Simulation summary

Within DFT-r2SCAN, Li₂FePdO₄ (I-4m2, tetragonal) is found to have a net magnetization of 0.00 Bohr magnetons per atom.

Within DFT-r2SCAN, Zr₃Be₅Zn (Amm2, orthorhombic) is found to have a net magnetization of 0.00 Bohr magnetons per atom.

Within DFT-r2SCAN, K₂FeAs₂ (Ibam, orthorhombic) is found to have a net magnetization of 0.00 Bohr magnetons per atom.

SrAuP (P6₃/mmc, hexagonal) was studied in DFT-HSE06, where its net magnetization equals 0.00 Bohr magnetons per atom.